DFT results

We ran r2SCAN on HSE06 geometries on a silicon vacancy (V_Si) in beta-silicon nitride (charge 0, spin 1, about Cs symmetry, nucleus: N with 3 Si at 1.77 Å, 3.14 Å from the atom with the most spin) and found that its ¹⁴N quadrupole coupling constant e²qQ/h is -2.40 MHz and its N↑ − N↓ in the atom's Voronoi cell is 0.040 electrons.